DFT results

With DFT (PBEsol), we obtain for the sodium yttrium iron oxide NaY2FeO6 (R-3) (+3% [0001] uniaxial strain) a volume of 12.0 A^3/atom. Calculations on Ti4IrAu3 (P4/mmm) with DFT (PBE) yield a volume of 16.8 A^3/atom. Calculations on MnCoPt6 (R-3m) with MACE-MPA-0 (machine-learned potential) yield a volume of 15.4 A^3/atom. Calculations on the magnesium zinc oxide MgZn3O4 (P3m1) ((11-20)-plane biaxial strain: -1%) with DFT (PBEsol) yield a volume of 11.8 A^3/atom.